Computed values

Fr2NaYbCl6 in Fm-3m by r2SCAN+rVV10 → calculated bandgap energy 0.73 eV
La2SrGeN4 in Cmcm by HSE06 → calculated bandgap energy 1.54 eV
CoInTiSe3 in P21/m by HSE06 → calculated bandgap energy 1.00 eV
ThPr2S5 in Pnma by HSE06 (remark: 4f levels left out) → calculated bandgap energy 2.22 eV
Li2VO8P2 in P21/c by HSE06 → calculated bandgap energy 4.23 eV
MnCl3 (manganese(III) chloride) in C2/c by HSE06 → calculated bandgap energy 2.22 eV
CrCs3Se4 in Aem2 by HSE06 → calculated bandgap energy 0.69 eV
C13H14N2O4 in P21 by HSE06 → calculated bandgap energy 4.30 eV
CoC34O4 in R-3m by HSE06 → calculated bandgap energy 1.74 eV
Na4Ag3BaF12 in Im-3 by HSE06 → calculated bandgap energy 3.11 eV
Cu4Dy4K2S9 in C2/m by r²SCAN (remark: 4f levels left out) → calculated bandgap energy 1.04 eV
Rh4ZrCa3 in P4/mmm by r²SCAN → calculated bandgap energy 0.00 eV